Computed values

[r2SCAN meta-GGA] CrMn₂Ir (space group No. 123) (remark: metallic, and in good metals electrons carry most of the heat): bulk over shear modulus = 1.75, longitudinal sound speed = 5.10 km/s, transverse sound speed = 2.90 km/s, mean sound speed = 3.23 km/s, Debye temperature = 399 K, minimum lattice thermal conductivity = 1.0 W/(m K)